Simulation summary

At the r²SCAN+rVV10 level, orthorhombic CsI7 (Cmcm) shows a net magnetic moment μ of 0.00 μB per atom.

According to the study of doping limits (r²SCAN+rVV10, against HSE06's band edges), CuIn5S8 (F-43m) has an n-type doping limit below the CBM of -0.57 eV and a lowest Fermi level attainable by p-type doping, referenced to the VBM of 0.52 eV.

At the r²SCAN+U level, the (11-1) facet of triclinic NiAsO3 (P1) (remark: may be polar) shows a surface formation energy of 0.92 J/m2.

According to r2SCAN meta-GGA, triclinic Ca12V7ReO32 (P1) has a ρ_calc of 3.84 g/cc, an E_compound − E_competing phases of 22 meV per atom and a cohesive energy per atom of 6.00 eV per atom.

According to r2SCAN meta-GGA, rhombohedral TiCu3Al (R-3m) (remark: 67% if the elements aren't told apart) has a relative area of the most exposed facet family in the Wulff construction of 35 %.

According to HSE06 hybrid DFT, orthorhombic Rh2Ge (Pnma) has a calculated band gap Eg of 0.00 eV.

According to r2SCAN meta-GGA, the (31-2) surface of Sc5GeTe4 (C2/m) has a work function of 3.46 eV.

At the HSE06 hybrid DFT level, cubic ordered Cd0.75Zn0.25Se (P-43m) shows a HSE06 hole complexity factor of 1.9, a smallest principal hole effective mass (HSE06) of 0.76 m0, a largest eigenvalue of the HSE06 hole effective mass tensor of 0.76 m0, a min[E_VB1(k) − E_VB2(k)] for the top two valence bands near the VBM (HSE06) of 0.00 eV, an assured HSE06 complexity factor for holes of 1.9 and an assured hole density-of-states effective mass (HSE06) of 1.16 m0.

At the r2SCAN meta-GGA level, orthorhombic Hf3Zr2Ge3 (Cmcm) shows an E_form of -0.80 eV per atom.

At the r2SCAN meta-GGA level, the (111) facet of cubic ThAg2Cd (Fm-3m) shows a surface formation energy of 1.21 J/m2.

According to HSE06 hybrid DFT, NaPF6 (Fm-3m) has a calculated band gap Eg of 9.92 eV.

At the r2SCAN meta-GGA level, monoclinic Cu2HgSiSeS3 (Cm) shows a ρ_calc of 5.52 g/cc, an E_compound − E_competing phases of 30 meV per atom and a cohesive energy per atom of 3.49 eV per atom.

According to r2SCAN meta-GGA, triclinic Fe13Si2 (P-1) has a net magnetic moment μ of 2.17 μB per atom.

At the QSGW with the vertex level, rhombohedral ZnAlPS (R3m) shows a QP energy gap at the vertex-corrected QSGW level of 3.45 eV and an Eg^dir (QSGW + vertex) of 3.50 eV.

At the DD-r²SCANH with spin-orbit coupling level, monoclinic HfZrSeS5 (Pm) shows a calculated band gap Eg of 2.12 eV.

According to r²SCAN+rVV10, orthorhombic AgSbSe (Pnma) has an E_form of -0.09 eV per atom.

At the BEEF-vdW, on RPBE's structures level, the (015) surface of Ti2PdCu2 (Immm) (slab: large) shows a CO adsorption energy (BEEF-vdW) of -1.89 eV.

At the r2SCAN meta-GGA level, the (10-11) facet of rhombohedral Zn3InGaO6 (R3m) shows a surface formation energy of 1.12 J/m2.

According to r2SCAN meta-GGA, monoclinic C12TeF10 (P2_1) has a bulk modulus B of 6 GPa.

According to r²SCAN+rVV10, monoclinic LiUO2(BO3) (P2_1/c) has a net magnetic moment μ of 0.00 μB per atom.

According to G0W0@r²SCAN, cubic RuO4 has a calculated difference between the direct and fundamental G0W0 band gaps without excitonic effects of 0.00 eV.

At the r2SCAN meta-GGA level, the (102) facet of tetragonal Ta4GaB (P4/nbm) shows a surface formation energy of 2.98 J/m2.

At the r2SCAN meta-GGA level, the (11-26) surface of V3N2 (R-3c) shows a surface formation energy of 2.45 J/m2.

According to r²SCAN+U, the (201) surface of La2FeGaO6 (P21/c) (remark: perhaps lowered by a distortion) has a surface formation energy of 1.30 J/m2.

At the r²SCAN+rVV10 level, cubic HfB12 (Fm-3m) shows a modulus of rigidity (G) of 215 GPa and a Young's modulus of 499 GPa.

At the r²SCANh level, Sr24W7AsO48 (P-1) (remark: the magnetic order is undecided) shows a net magnetic moment μ of 0.01 μB per atom.

According to r²SCAN+rVV10, Cs3Mo15Te17 (P63/m) has a volume of 28.1 Å^3/atom.

At the r²SCAN+rVV10 level, cubic double perovskite Ba2YBiO6 shows an E_form of -2.74 eV per atom.

At the r2SCAN meta-GGA level, monoclinic Zn24Ga24AsO24N23 (Cm) shows an E_form of -1.05 eV per atom.

At the DFT-LDA level, monoclinic NiPt3Si4 (P2_1/m) shows a modulus of rigidity (G) of 85 GPa and a Young's modulus of 223 GPa.

At the r2SCAN meta-GGA level, rhombohedral PbNi2InO6 (R3) shows a modulus of rigidity (G) of 61 GPa and a Young's modulus of 163 GPa.

According to RPA, on RPBE's structures, the (110) facet of cubic Ru2AlGe (Fm-3m) (sites: 1) has an adsorption energy ΔE_ads of H at the random-phase approximation (RPA) level of -0.53 eV.